According to PBEsol with spin–orbit coupling, trigonal Cu1 Ni1 Sb2 [P-3m1] has a phonon energy at which the cumulative resistivity at 77 K reaches 50% of its total of 12 meV.
According to r2SCAN, tetragonal Hg1 Li1 P1 S4 [I-4] (for T = 300 K) has a lattice thermal conductivity along the a axis within a single 100 nm grain of 0.55 W/mK, a phonon thermal conductivity in the b direction inside one 100 nm grain of 0.55 W/mK and a grain-interior phonon thermal conductivity parallel to c at 100 nm grain size of 0.64 W/mK.
According to r²SCAN with spin–orbit coupling, tetragonal Ag2 Cu1 Te4 V1 [P-42m] (remark: The undoped crystal's own electrons and holes change the coefficient by 10 μV/K or more up to 10¹⁸ per cm³ at 600 K and up to 10¹⁹ at 900 K, and the second set's often at heavier doping and lower temperature too. Those values hang on the gap, and on giving electrons and holes the same relaxation time. r2SCAN usually makes a gap too narrow) has an intrinsic charge-carrier density (n_i, 300 K) of 1.2e+15 per cm³, an intrinsic charge-carrier density (n_i, 600 K) of 9.7e+17 per cm³ and an intrinsic charge-carrier density (n_i, 900 K) of 1.3e+19 per cm³.
According to HSE06 with spin–orbit coupling, holes in YWN3 [R3c] has a peak thermoelectric power factor per relaxation time at 300 K of 33 ×10¹⁰ W/(m K² s), a peak thermoelectric power factor per relaxation time at 600 K of 72 ×10¹⁰ W/(m K² s) and a peak thermoelectric power factor per relaxation time at 900 K of 86 ×10¹⁰ W/(m K² s).
At the r2SCAN level, rhombohedral Cu3 K3 P2 [R-3m] shows a relative change in cell parameter a (%) for a relative volume change of 1% of 0.41 and a relative change in cell parameter c (%) for a relative volume change of 1% of 0.19.
According to r2SCAN, sellaite (MgF2) has a frequency of the highest phonon mode of 623 cm^-1, a maximum ω_LO(Γ) of 623 cm^-1, a mean phonon frequency of 327 cm^-1, a Debye temperature from the mean phonon frequency of 626 K, a widest phononic band gap of 0 cm^-1 and a ZPE of 60.7 meV per atom. Experimentally, it has a Debye temperature of 602 K (rutile type, derived from elastic constants).
At the r²SCAN+U level, orthorhombic Mg1 Mn1 O4 [C2221] shows an enthalpy of formation of -1.7 eV atom⁻¹.
According to r²SCAN+U, epsilon-FeO(OH) (for T = 600 K) has a phonon frequency below which 50% of the heat is carried of 109 cm^-1 and a phonon frequency below which 90% of the heat is carried of 272 cm^-1.
At the r²SCAN with spin–orbit coupling level, n-type carriers in monoclinic C7H5KOS [C2/c] shows a peak thermoelectric power factor per relaxation time at 300 K of 3.6 ×10¹⁰ W/(m K² s), a peak thermoelectric power factor per relaxation time at 600 K of 6.4 ×10¹⁰ W/(m K² s) and a peak thermoelectric power factor per relaxation time at 900 K of 7.4 ×10¹⁰ W/(m K² s).
At the r²SCAN+U level, rhombohedral F6 Mg1 Ni1 [R-3] shows a shortest Ni–F bond length of 1.77 Å and a shortest Mg–F bond length of 1.99 Å.
According to r2SCAN, monoclinic Ge2 Mg1 Na4 Se6 [C2] (remark: signs depend on the cell's orientation) has a SHG coefficient d22 of 11.8 pm/V, a SHG coefficient d23 of -2.59 pm/V, a SHG coefficient d16 of -1.66 pm/V and a SHG coefficient d14 of 0.86 pm/V.
According to r²SCAN with spin–orbit coupling, tetragonal Ag1 In5 Se8 [P-42m] (remark: The undoped crystal's own electrons and holes change the coefficient by 10 μV/K or more up to 10¹⁸ per cm³ at 600 K and up to 10¹⁹ at 900 K, and the second set's often at heavier doping and lower temperature too. Those values, of which some even have their sign reversed, hang on the gap, and on giving electrons and holes the same relaxation time. r2SCAN usually makes a gap too narrow. HSE06 gives these bands a gap of 1.19 eV) has a ratio of electrical conductivity to relaxation time at 600 K without doping of 0.015 ×10¹⁸ per Ω m s and a ratio of electrical conductivity to relaxation time at 900 K without doping of 0.20 ×10¹⁸ per Ω m s.